Calculated properties

| crystal | space group | case | functional | remark | ⟨τ_ph-def⁻¹⟩ at 2 THz [ns⁻¹] | ⟨τ_ph-def⁻¹⟩ at 3 THz [ns⁻¹] | ⟨τ_ph-def⁻¹⟩ at 4 THz [ns⁻¹] | ⟨τ_ph-def⁻¹⟩ at 6 THz [ns⁻¹] | ⟨τ_ph-def⁻¹⟩ at 8 THz [ns⁻¹] | ⟨τ_ph-def⁻¹⟩ at 12 THz [ns⁻¹] |
|---|---|---|---|---|---|---|---|---|---|---|
| 3C-SiC | F-43m | Rh on C's site, charge +1, no free-carrier scattering, 1e20 defects/cm³ | PBEsol (partly with r²SCAN force constants) + T-matrix and Boltzmann transport | the same calculation in r2SCAN missed its lab check on dopants that give free carriers; the defect's scattering is probably a little low; from a small supercell, whose images affect the defect strongly | 4.2 | 480 | 22 | 37 | 110 | 110 |